Simulation summary

borophosphosilicate glass with three B and two P to 14 Si (modelled as Si28B6P4O75), reaction B-O + H2 → B-H + H-O of one molecule with one B-O bond, at one 1.35 Å bond picked as typical, with the attacked B bonded to 3 O, and the leaving O to 1 B and 1 Si at an angle of 142° to the bond by rev-vdW-DF2 on r²SCAN+rVV10 geometries (remark: not checked against measurements; the glass is a bond-switching model) -> energy of the molecule beside the bond before it reacts (relative to the free gas and the empty glass) -0.11 eV
hydrogenated amorphous SiCN with 39 atomic percent hydrogen (simulated as Si36N22C28H54), reaction Si-C + H2O → Si-OH + H-C of one molecule with one Si-C bond, at a representative 1.85 Å Si–C bond, attacked Si coordinated by 1 H, 1 N and 2 C, leaving C by 1 H and 3 Si at 106°, 110° and 116° to the bond by PBE0-D3(BJ) on r²SCAN+rVV10 geometries (remark: not checked against measurements; the glass is a bond-switching model) -> energy of the molecule beside the bond before it reacts (relative to the free gas and the empty glass) -0.64 eV
amorphous silicon oxycarbide with 9% C and no H (modelled as Si42C10O64), reaction Si-O + H2 → Si-H + H-O of one molecule with one Si-O bond, at one 1.7 Å bond picked for a low transition state, with the attacked Si bonded to 3 O and 1 C, and the leaving O to 2 Si at an angle of 125° to the bond by rev-vdW-DF2 on r²SCAN+rVV10 geometries (remark: not checked against measurements; the glass is a bond-switching model) -> energy of the molecule beside the bond before it reacts (relative to the free gas and the empty glass) -0.14 eV
porous organosilicate glass (SiCOH) with a CH3:Si ratio of 2:3 (Si27C18O45H54 model), reaction Si-O + NH3 → Si-NH2 + H-O of one molecule with one Si-O bond, single typical site: bond length 1.62 Å, Si under attack with 3 O and 1 C neighbors, departing O with 2 Si neighbors and a bond angle of 141° by r²SCAN+rVV10 (remark: not checked against measurements; the glass is a bond-switching model) -> energy of the molecule beside the bond before it reacts (relative to the free gas and the empty glass) -0.29 eV
a-ZrO2, reaction Zr-O + H2 → Zr-H + H-O of one molecule with one Zr-O bond, one site chosen for a low-lying TS, d(Zr–O) = 2.01 Å, ∠Zr–O–Zr = 150°, 7 O on the attacked Zr, 2 Zr on the leaving O by PBE0-D3(BJ) on r²SCAN+rVV10 geometries (remark: not checked against measurements; a learned potential made the glass; the search is unsure in glasses with a metal) -> energy of the molecule beside the bond before it reacts (relative to the free gas and the empty glass) 0.23 eV
amorphous SiO2 with one OH group per six Si atoms (Si36O75H6 model), reaction Si-OH + HCl → Si-Cl + H2O of one molecule with one Si-OH bond, one site selected for a low-lying product, d(Si–O) = 1.62 Å, ∠Si–O–H = 124°, attacked Si with 4 O neighbors, leaving O with 1 H and 1 Si by r²SCAN on r²SCAN+rVV10 geometries (remark: not checked against measurements; the glass is a bond-switching model) -> energy of the molecule beside the bond before it reacts (relative to the free gas and the empty glass) -0.01 eV
P2O5-SiO2 glass with an atomic ratio Si:P of 8:1 (model composition Si32P4O74), reaction P=O + NH3 → P(NH2)-OH of one molecule with one P=O bond, at one 1.45 Å bond picked for a low transition state and for a low product, with the attacked P bonded to 4 O, and the double bond's O to 1 P by r²SCAN+rVV10 (remark: not checked against measurements; the glass is a bond-switching model; other bonds change too) -> energy of the molecule beside the bond before it reacts (relative to the free gas and the empty glass) -0.78 eV
amorphous TiSi2O6, reaction Ti-O + H2O → Ti-OH + H-O of one molecule with one Ti-O bond, at one 1.8 Å bond picked as typical, with the attacked Ti bonded to 5 O, and the leaving O to 1 Si and 1 Ti at an angle of 123° to the bond by r²SCAN on r²SCAN+rVV10 geometries (remark: not checked against measurements; a learned potential made the glass; other bonds change too; the search is unsure in glasses with a metal) -> energy of the molecule beside the bond before it reacts (relative to the free gas and the empty glass) -0.53 eV
a-SiO2, reaction Si-O + HBr → Si-Br + H-O of one molecule with one Si-O bond, one site chosen for a low-lying TS, d(Si–O) = 1.63 Å, ∠Si–O–Si = 122°, 4 O on the attacked Si, 2 Si on the leaving O by PBE0-D3(BJ) on r²SCAN+rVV10 geometries (remark: not checked against measurements; a learned potential made the glass) -> energy of the molecule beside the bond before it reacts (relative to the free gas and the empty glass) -0.53 eV
amorphous MgAl2O4, reaction Mg-O + H2O → Mg-OH + H-O of one molecule with one Mg-O bond, at one 2.05 Å bond picked as typical, with the attacked Mg bonded to 5 O, and the leaving O to 3 Al and 1 Mg at angles of 96°, 111° and 114° to the bond by r²SCAN+rVV10 (remark: not checked against measurements; a learned potential made the glass; other bonds change too; the search is unsure in glasses with a metal) -> energy of the molecule beside the bond before it reacts (relative to the free gas and the empty glass) 0.73 eV
a-Si3N4, reaction Si-N + H2S → Si-SH + H-N of one molecule with one Si-N bond, local geometry of one bond selected for a low transition state: length 1.82 Å, Si–N–Si angles involving it 90° and 134°, 4 N nearest neighbours at the attacked Si, 3 Si at the leaving N by r²SCAN+rVV10 (remark: not checked against measurements; a learned potential made the glass; other bonds change too; the molecule is no longer intact at the start) -> energy of the molecule beside the bond before it reacts (relative to the free gas and the empty glass) 2.88 eV
amorphous HfSiO4, reaction Hf-O + NH3 → Hf-NH2 + H-O of one molecule with one Hf-O bond, at one 2.16 Å bond picked as typical, with the attacked Hf bonded to 7 O, and the leaving O to 3 Hf at angles of 90° and 147° to the bond by rev-vdW-DF2 on r²SCAN+rVV10 geometries (remark: not checked against measurements; a learned potential made the glass; other bonds change too; the search is unsure in glasses with a metal) -> energy of the molecule beside the bond before it reacts (relative to the free gas and the empty glass) -0.79 eV
fluorinated silica glass (SiOF) at 7 at.% F (simulated as Si36F8O68), reaction Si-O + H2 → Si-H + H-O of one molecule with one Si-O bond, one Si–O–Si linkage of 135° picked for low TS energy, reacting bond 1.62 Å, with 1 F and 3 O on the attacked Si and 2 Si on the leaving O by rev-vdW-DF2 on r²SCAN+rVV10 geometries (remark: not checked against measurements; the glass is a bond-switching model) -> energy of the molecule beside the bond before it reacts (relative to the free gas and the empty glass) -0.13 eV
a-Y2O3, reaction Y-O + H2O → Y-OH + H-O of one molecule with one Y-O bond, at one 2.27 Å bond picked for a low product and as typical, with the attacked Y bonded to 7 O, and the leaving O to 4 Y at angles of 93°, 123° and 133° to the bond by rev-vdW-DF2 on r²SCAN+rVV10 geometries (remark: not checked against measurements; a learned potential made the glass; other bonds change too; the search is unsure in glasses with a metal) -> energy of the molecule beside the bond before it reacts (relative to the free gas and the empty glass) 0.56 eV
hydrogenated amorphous silicon, with 10% H (modelled as H12Si108), reaction Si-H + H2 → Si-H + H2 of one molecule with one Si-H bond, at one 1.5 Å bond picked for a low product, with the attacked Si bonded to 1 H and 3 Si, and the leaving H to 1 Si by r²SCAN on r²SCAN+rVV10 geometries (remark: not checked against measurements; a learned potential made the glass; some cells of the glass have a lower form; counted from a lower form of the glass) -> energy of the molecule beside the bond before it reacts (relative to the free gas and the empty glass) -0.03 eV
hydrogenated amorphous silicon carbide (SiC:H) with 42% H (modelled as Si40C44H60), reaction Si-H + HF → Si-F + H2 of one molecule with one Si-H bond, at one 1.49 Å bond picked for a low transition state, with the attacked Si bonded to H at 1.49, C at 1.86, C at 1.90 and C at 1.92 Å, and the leaving H to 1 Si by r²SCAN+rVV10 (remark: not checked against measurements; the glass is a bond-switching model) -> energy of the molecule beside the bond before it reacts (relative to the free gas and the empty glass) -0.42 eV